Computed values

Within PBEsol, SiC: 4H-SiC with 3 N added and 1 C removed, structure 361a0d is found to have an energy relative to the initial configuration of -1.29 eV.